Computed values

[HSE06-D3(BJ)//r2SCAN+rVV10] SiO2(101) surface in the α-cristobalite phase with a silanol number of 4.9 OH/nm² (single silanols), etch step (*O)2SiF2 + HBr(g) → (*O)SiBrF2 + *OH (HBr breaking the Si-O back bond; once the site has reacted with 1 HF), periodic slab with a lateral area of 1.63 nm² (remark: r2SCAN+rVV10 missed its lab check on barriers): forward barrier from the adsorbed state = 1.55 eV, ΔE‡ measured from the separated reactants = 1.09 eV, ΔE‡_rev = 0.85 eV